Calculated properties

| Formula | System | Functional | Remark | log10 of the reverse rate constant in s⁻¹ at 300 °C, per site at unit coverages |
|---|---|---|---|---|
| reaction Cu(vtms)* → Cu* + vtms* on Al-terminated θ-CuAl2(001) | vtms: vinyltrimethylsilane, SiC5H12 | harmonic transition-state theory on r²SCAN+rVV10//rev-vdW-DF2 | the same calculation in rev-vdW-DF2 missed its lab check on barriers; the surface itself rearranges; the saddle has no imaginary mode on a rigid slab | 5.8 |
| reaction TiCpCl3* + Al* → TiCpCl2* + AlCl* on Al-terminated Al3Ti(110) | - | harmonic transition-state theory on r²SCAN+rVV10//rev-vdW-DF2 | the same calculation in rev-vdW-DF2 missed its lab check on barriers; may include the slab's own magnetism; a lower path, on which other bonds change too, may exist | -3.1 |